DFT results

| Compound | Space group | Case | Method | IP [eV] |
|---|---|---|---|---|
| BiRu2O6 | P-31m | (0001) surface | r2SCAN | 4.26 |
| alpha-rubidium azide (112) | - | - | r²SCAN+rVV10 | 4.78 |
| half-Heusler TiRhSb (110) | - | - | r2SCAN | 4.34 |
| InSbSe (001) | Pnma | - | r²SCAN+rVV10 | 5.33 |
| thallium(III) sulfide (010) | Cc | - | r²SCAN+rVV10 | 4.31 |
| Ag2MgGeS4 | P-42m | (001) surface | r2SCAN | 5.22 |
| BeAl$_2$S$_4$ (103) | I-42m | - | r2SCAN | 7.15 |
| K$_2$NaCl$_3$ (10-12) | P-3m1 | - | r2SCAN | 6.57 |